CoYLa (space group Immm)
functional: DFT (PBEsol)
shear modulus (Hill average): 19.52 GPa
Young's modulus (Hill average): 51.40 GPa
Poisson's ratio (Hill average): 0.316
longitudinal speed of sound in a polycrystal: 3.357 km/s
transverse speed of sound in a polycrystal: 1.740 km/s
elastic Debye temperature: 199.3 K

1T-platinum disulphide (space group P-3m1), +1.5% equibiaxial strain in (10-10)
functional: HSE06+D3
calculated smallest direct gap: 1.699 eV

Al3NPAs (space group P3m1)
functional: hybrid DFT (HSE06)
volume: 17.5 Å³ per atom

Al3PtPd2 (space group P4/mmm)
functional: HSE12s
calculated band gap: 0.00 eV